Simulation summary

| Crystal | Space group | System | Theory | Remark | Result |
|---|---|---|---|---|---|
| 3C-SiC | - | Au(Si), 3C polytype, charge -2, spin 1/2, about Cs symmetry, nucleus: Si with 4 C at 1.82 to 1.90 Å, 1.82 Å from the atom with the most spin | HSE06 | - | net spin within the atom's Voronoi cell 0.001 electrons; local s-channel spin population (PAW-sphere projection) -0.002 electrons; p contribution to the site's PAW-sphere spin magnetisation -0.004 electrons; integrated d spin density inside the atomic PAW sphere 0.005 electrons |
| monoclinic HfO2 | - | La(Hf)–Li(i) center, charge +1, spin 1/2, about C1 symmetry, nucleus: Hf with 7 O at 1.99 to 2.26 Å, 2.23 Å from the atom with the most spin | DD-PBE0 on HSE06 geometries | - | net spin within the atom's Voronoi cell -0.013 electrons |
| monoclinic ZrO2 | P21/c | Pd on Zr's site, charge -3, spin 1/2, about C1 symmetry, nucleus: Zr with 7 O at 2.06 to 2.32 Å, 2.93 Å from the atom with the most spin | PBEsol on HSE06 geometries | - | net spin within the atom's Voronoi cell -0.002 electrons |
| HfZrO4 | Pc | La(Zr)–N(O) center, polar orthorhombic phase, Hf and Zr in alternate (001) planes, charge +1, spin 1/2, on the O site with 2 Hf and 2 Zr at a mean 2.19 Å, about C1 symmetry, nucleus: Hf with 7 O at 1.99 to 2.45 Å and 1 N at 2.14 Å, 2.14 Å from the atom with the most spin | HSE06 | - | net spin within the atom's Voronoi cell -0.005 electrons; integrated d spin density inside the atomic PAW sphere -0.006 electrons |
| diamond cubic Si | Fd-3m | Au on Si's site next to Te on Si's site, charge 0, spin 1/2, about Cs symmetry, nucleus: Si with 3 Si at 2.32 to 2.36 Å and 1 Au at 2.37 Å, 2.37 Å from the atom with the most spin, mean of 2 alike | DD-PBE0 on HSE06 geometries | - | net spin within the atom's Voronoi cell 0.171 electrons |
| cubic Y2O3 | - | Zr(Y)–H(i) center, charge -1, spin 1/2, on the Y site with 6 O at a mean 2.28 Å, about C1 symmetry, nucleus: Y with 6 O at 2.25 to 2.35 Å, 3.78 Å from the atom with the most spin | HSE06 | - | net spin within the atom's Voronoi cell 0.064 electrons; local s-channel spin population (PAW-sphere projection) 0.001 electrons; p contribution to the site's PAW-sphere spin magnetisation 0.009 electrons; integrated d spin density inside the atomic PAW sphere 0.031 electrons; f component of the site's PAW-sphere spin magnetisation 0.003 electrons |
| hexagonal La2O3 | - | Si(La)–H(i) center, charge +1, spin 1/2, about C1 symmetry, nucleus: La with 7 O at 2.40 to 2.85 Å, 3.84 Å from the atom with the most spin | PBEsol on HSE06 geometries | this charge is never the stable one; probably depends on the cell's size | net spin within the atom's Voronoi cell 0.122 electrons |